Computed values

When Ta(NtBu)(NEt2)3 adsorbed on hydroxylated wurtzite ZnO(0001), with 5.6 bridging OH per nm² (intact molecule, surface coverage 0.69 nm^-2) is calculated with r2SCAN+rVV10 (remark: partly dissociated, with a bond stretched by over 18%; the slab has an unscreened polarization field; a bond of the surface opens), the shortest Ta(adsorbate)-O(surface) bond length is 2.19 Å, the shortest N(adsorbate)-Zn(surface) bond length is 2.08 Å, the largest change in Ta-N bond length on adsorption is 0.366 Å, the largest change in C-N bond length on adsorption is 0.023 Å and the largest change in C-H bond length on adsorption is 0.018 Å.